Simulation summary

[HSE06@PBE] monoclinic Al₂As₃Ga₂P [Cm, no. 8], -2% uniaxial strain along [100]: computed band gap = 1.64 eV
[HSE06@PBE] BeIBr [Ima2], -2.4% biaxial strain in the (001) plane: computed band gap = 5.35 eV